First-principles data

r2SCAN+U predicts that YCu3Ni4O12 [Im-3] has a highest O NQR frequency of 2.51 MHz.
r2SCAN+U predicts that Nb<sub>2</sub>WO<sub>7</sub>F [Cmmm, orthorhombic] has a mean atoms-in-molecules (AIM) charge on Nb of 2.89 e, a mean atoms-in-molecules (AIM) charge on W of 3.06 e, a mean atoms-in-molecules (AIM) charge on O of -1.16 e and a mean atoms-in-molecules (AIM) charge on F of -0.73 e.
r2SCAN+rVV10 shifted to the HSE06 gap gives RbLiHgTe<sub>2</sub> [I-4m2, tetragonal] a calculated absorption edge offset above E<sub>g</sub> of 0.09 eV, a photon energy at which the direct absorption coefficient reaches 10 μm⁻¹ of 2.37 eV, a direct absorption coefficient at 589 nm of 6.3 per μm and a maximum theoretical PV efficiency for a 0.5-micrometer-thick absorber (direct absorption only) of 30.1 %.
r2SCAN predicts that ZrTi<sub>3</sub>Ir<sub>4</sub> [P4/mmm, tetragonal] has a ρλ along the worst axis of 19.5 ×10⁻¹⁶ Ω m².
r2SCAN+U predicts that ZnMn<sub>3</sub>F<sub>8</sub> [C222, orthorhombic] has a Zn 3d electron count per atom (filled states) of 10, a centroid of the occupied Zn 3d PDOS (E<sub>VBM</sub> = 0) of -4.64 eV, a Mn 3d electron count per atom (filled states) of 5.1, a centroid of the occupied Mn 3d PDOS (E<sub>VBM</sub> = 0) of -1.73 eV, a F 2p electron count per atom (filled states) of 5.8 and a centroid of the occupied F 2p PDOS (E<sub>VBM</sub> = 0) of -4.30 eV.
r2SCAN gives Fe<sub>5</sub>Ni<sub>4</sub> [I4/mmm, tetragonal] (remark: metallic, and in good metals electrons carry most of the heat) an electronic contribution to the thermal conductivity (WF law, PBEsol, 300 K) of 240 W m⁻¹ K⁻¹, a ratio of bulk to shear moduli (K/G) of 2.65, a P-wave velocity V<sub>P</sub> of 5.86 km/s, a transverse elastic wave velocity v<sub>t</sub> of 2.94 km/s, an average acoustic velocity of 3.29 km/s, a Debye temperature of 437 K and a minimum phonon thermal conductivity of 1.3 W m⁻¹ K⁻¹.
r2SCAN gives LaPt<sub>2</sub>Zn [Pmmn, orthorhombic] a Zn 3d electron count per atom (filled states) of 10 and a barycentre of the filled part of the Zn 3d band referenced to the Fermi energy of -7.37 eV.
r2SCAN predicts that In5Se [P4/mmm] has an absorption cross section per unit volume of a small sphere in water from 400 to 700 nm of 8.4 μm²/μm³ and an absorption cross section per unit volume of a small sphere in water from 700 to 1350 nm of 1.8 μm²/μm³.
r2SCAN+rVV10 predicts that SrCaPb<sub>2</sub>Br<sub>8</sub> [P2/m, monoclinic] has an energy above the hull (EAH) of 43 meV atom⁻¹, an energy of cohesion of 3.52 eV per atom, a ρ of 4.63 g/cm³ and a formation energy with SOC of -1.615 eV per atom.
r2SCAN+U gives RbCuCl<sub>2</sub>F [I4/mcm, tetragonal] a volume per atom of 21.7 Å3/atom.
r2SCAN predicts that Sc<sub>3</sub>Pd<sub>4</sub>Ag [R-3m, rhombohedral] has a plasma frequency of 5.08 eV, a Fermi velocity v<sub>F</sub> (rms) of 5.23 ×10⁵ m/s, a product of resistivity and mean free path of 11.0 ×10⁻¹⁶ Ω m², an ω<sub>p</sub>,min of 5.03 eV, a largest principal plasma frequency of 5.19 eV and a figure of merit ρλ along the optimal transport axis of 10.9 ×10⁻¹⁶ Ω m².
r2SCAN+rVV10 gives Cs<sub>2</sub>TaI<sub>5</sub>Cl [I4mm, tetragonal] a magnitude of the spin contribution to the tantalum magnetic moment in the presence of SOC of 0.49 μB.